First-principles data

- 4H-SiC (P6<sub>3</sub>mc), Si-site Pd (Pd<sub>Si</sub>), hexagonal Si position in the 4H lattice, charge q = -1, 3 unpaired e⁻, free-carrier scattering omitted, directional avg.: PBEsol (partly with r2SCAN force constants) + T-matrix and Boltzmann transport (remark: the same calculation in r2SCAN missed its lab check on dopants that give free carriers; the defect's scattering is probably a little low; leaves out scattering by the defect's spin or reorientation; from a small supercell, whose images affect the defect strongly) critical defect concentration for a 10% drop in κ<sub>L</sub> at 300 K 1.1e+18 per cm³, critical defect concentration for a 50% drop in κ<sub>L</sub> at 300 K 4e+19 per cm³
- α-Al<sub>2</sub>O<sub>3</sub> (R-3c), O-site C (C<sub>O</sub>), defect charge -1, spin moment 1 μ<sub>B</sub>, scattering by free carriers excluded, direction-averaged: r2SCAN + T-matrix and Boltzmann transport (remark: this method missed its lab check on dopants that give free carriers; the defect's scattering is probably a little low; leaves out scattering by the defect's spin or reorientation) critical defect concentration for a 10% drop in κ<sub>L</sub> at 300 K 1.6e+20 per cm³
- C (Fd-3m), Y at a substitutional site (Y<sub>C</sub>), charge state q = 0, spin S = 1/2: r2SCAN + T-matrix and Boltzmann transport (remark: this method missed its lab check; leaves out scattering by the defect's spin or reorientation; rough, as a distortion around the defect is nearly unstable) critical defect concentration for a 10% drop in κ<sub>L</sub> at 300 K 1e+18 per cm³, critical defect concentration for a 50% drop in κ<sub>L</sub> at 300 K 1.2e+19 per cm³